Computed values

At the r2SCAN level, hexagonal InGaO3 in P63/mmc shows a temperature derivative of thermal pressure in the a direction at 300 K of 3.6 MPa/K, a thermal pressure coefficient along the b axis at 300 K of 3.6 MPa/K and a c-axis thermal pressure coefficient at 300 K of 2.5 MPa/K. At the r²SCAN+rVV10 level, ordered Cd0.5Zn0.5Te in P-4m2, No. 115 shows a temperature derivative of thermal pressure in the a direction at 300 K of 1.0 MPa/K, a thermal pressure coefficient along the b axis at 300 K of 1.0 MPa/K and a c-axis thermal pressure coefficient at 300 K of 0.96 MPa/K.